Computed values

HSE06-D3(BJ)//r2SCAN+rVV10 gives the etch step (*Si)3Si(CH3) + HF(g) + HF(g) → (*Si)2SiF(CH3) + *SiH + HF(g) (HF breaking the Si-Si back bond, with a second HF as the proton's relay) on fully CH3-capped Si(111) (1:1 ratio of CH3 to top-layer Si) (simulation box with 1.15 nm² in-plane area) (remark: r2SCAN+rVV10 missed its lab check on barriers) a reaction barrier measured from the adsorbed initial state of 2.12 eV, a barrier height relative to the separated reactants of 1.67 eV, a reverse activation barrier with respect to the adsorbed final state of 1.62 eV and an overall Ea (max. rise from any state to a later one, incl. desorption) of 2.12 eV. ωB97M-V//r2SCAN+rVV10 with a CCSD(T) cluster correction predicts that the reaction O-Sn(NMe2)3* → O-Sn(NMe2)(NMeCH2)* + HNMe2 (hydrogen transfer between ligands; following O-H* + Sn(NMe2)4 → O-Sn(NMe2)3* + HNMe2; the grafted Sn is bonded to one O of the surface) on SiO2(101) surface (α-cristobalite) bearing 4.9 OH/nm² as single silanols (slab model with a 1.63 nm² lateral cell) (remark: not checked against measurements; a lower path may exist) has a reaction barrier of 2.10 eV.